Simulation summary

According to MACE-MPA-0 (machine-learned potential), trigonal B5AlN5P (P3m1) has a VRH shear modulus G of 158.3 GPa, an E_VRH of 399.1 GPa, a C11 of 439.5 GPa, a C12 of 160.3 GPa, a C13 of 148.6 GPa and a C33 of 767.9 GPa.

According to MACE-MPA-0+D3(BJ) (machine-learned potential), PbAl2HfO6 (P4/mmm) has a VRH shear modulus G of 110.3 GPa, an E_VRH of 274.2 GPa, a C11 of 299.2 GPa, a C12 of 140.2 GPa, a C13 of 108.0 GPa and a C33 of 290.6 GPa.

At the MACE-MPA-0 (machine-learned potential) level, hexagonal ordered ScIn0.5Al0.5O3 (P-6m2) shows a VRH shear modulus G of 63.41 GPa, an E_VRH of 168.5 GPa, a C11 of 245.7 GPa, a C12 of 154.9 GPa, a C13 of 110.0 GPa and a C33 of 238.3 GPa.

At the MACE-MPA-0 (machine-learned potential) level, monoclinic MnSiCO (Cm) shows a VRH shear modulus G of 33.08 GPa, an E_VRH of 93.10 GPa, a νH of 0.407, a speed of sound (longitudinal, polycrystalline) of 7.381 km s⁻¹, a polycrystalline shear wave velocity of 2.923 km s⁻¹ and a Debye temperature (elastic) of 431.9 K.

According to SevenNet-l3i5+D3(BJ) (machine-learned potential), tetragonal ordered Hf0.5Zr0.5O2 (I4_1/a) has a VRH shear modulus G of 57.68 GPa, an E_VRH of 156.1 GPa, an energy per atom referenced to the Pmmn structure of -1.61 meV/atom and a νH of 0.353.

According to MACE-MPA-0 (machine-learned potential), hexagonal ordered NiS0.5Se0.5 (P-6m2) has a VRH shear modulus G of 11.81 GPa, an E_VRH of 34.30 GPa, a C11 of 142.7 GPa, a C12 of 105.6 GPa, a C13 of 97.26 GPa and a C33 of 193.7 GPa.

At the MACE-MPA-0 (machine-learned potential) level, trigonal RuIr2Ni (P3m1) shows a VRH shear modulus G of 146.0 GPa, an E_VRH of 378.8 GPa, a C11 of 581.6 GPa, a C12 of 234.8 GPa, a C13 of 190.4 GPa and a C33 of 445.3 GPa.

According to DFT-LDA, rocksalt SnSe (Fm-3m) has a VRH shear modulus G of 35.89 GPa, an E_VRH of 89.70 GPa, a νH of 0.249, a speed of sound (longitudinal, polycrystalline) of 4.099 km s⁻¹, a polycrystalline shear wave velocity of 2.368 km s⁻¹ and a Debye temperature (elastic) of 265.4 K. As measured, SnSe (Pnma) has a transverse speed of sound of 1250 m/s (ultrasonic pulse echo). As measured, SnSe (phase not stated) has a Debye temperature of 210 K (80 K). As measured, SnSe (α, Pnma) has a shear modulus of 16 GPa, a Young's modulus of 39 GPa, a Poisson's ratio of 0.22 and a longitudinal speed of sound of 2717 m/s, or 2.717 km/s.